DFT results

aqueous reaction Si(OH)3-NH2 + F⁻ (Si–N cleavage, SiN_x cluster model), 1 further explicit water, etchant at 1 mol/L, associative path
functional: DLPNO-CCSD(T)/CBS//B3LYP-D4 plus ωB97M-V/SMD solvation
remark: this method missed its lab check; the change with temperature is unreliable; with so few waters the separated reactants lie too high, so the etchant seems too reactive; ωB97M-V's Si-N barriers are far below those from measured etch rates
common logarithm of the transition-state theory (TST) rate per bond per second in 1 molar etchant at 80 °C: 9.3

Si (space group Fd-3m), interstitial Ti at the Lomer edge dislocation, Burgers vector 1/2⟨110⟩, line along ⟨110⟩, glide plane (001), core structure: 5/7 ring, one defect per 15.4 Å of line
functional: DFT (r2SCAN)
remark: the crystal between the cell's cores is strongly sheared
d_min(Ti–X) in bulk, X = any neighboring atom, charge state +1: 2.47 Å
Löwdin partial charge of Ti in the bulk for the +1 charge state: 0.51 e
Hirshfeld moment on the Ti atom in the bulk crystal (q = +1): 1.41 Bohr magnetons

the gas-phase dissociation BH(NH2)2 → B(NH2)2 + H
functional: ωB97M-V//ωB97X-D3(BJ)
remark: not checked against measurements
0 K bond dissociation energy: 4.62 eV

gaseous Si(SiH3)F, name: fluoro(silyl)silicon
functional: ωB97X-D3(BJ)
central-atom Hirshfeld charge q(Si): 0.26 e
Hirshfeld partial charge on the silyl ligand: -0.06 e
net Hirshfeld charge on the F atom: -0.20 e

CuAl2 (copper dialuminide) (space group I4/mcm), migration of the H interstitial, at the highest-energy saddle point for 3D diffusion, H coordinated by 4 Al and 1 Cu
functional: DFT (r2SCAN)
remark: rough, from a coarse k-mesh
relaxation volume: 3.2 Å^3

rutile TiO2 (space group P42/mnm), Al on Ti's site, charge 0, spin 1/2, about C1 symmetry, nucleus: O with 2 Ti at 1.92 to 1.94 Å and 1 Al at 1.94 Å, 2.7 Å from the atom with the most spin
functional: hybrid DFT (HSE06)
¹⁷O HFC principal value Aii (lowest in magnitude): -1.52 MHz
¹⁷O principal hyperfine coupling constant (middle by magnitude): -1.69 MHz
principal component of A(¹⁷O) with the largest absolute value: -14.0 MHz
core-polarization contribution to the ¹⁷O isotropic hyperfine coupling constant: 3.27 MHz

Pd2Si (space group P-62m), Si vacancy
functional: DFT (PBEsol)
remark: the same calculation in r2SCAN missed its lab check on diffusion in compounds; the crystal distorts easily, so it may depend on the cell
activation energy for migration along [001]: 0.05 eV
Q∥c (formation plus migration), stoichiometric crystal at 300 °C: 1.81 eV

I4/mmm Pt2Si(112) with 8.1 O atoms per nm², deposited at random and annealed, averaged over 2 configurations, surface cell area 137 Å²
functional: DFT (r2SCAN)
remark: not checked against measurements
k∥-conserving fraction of electron reflection: 0.38
probability of electron reflection into another band: 0.38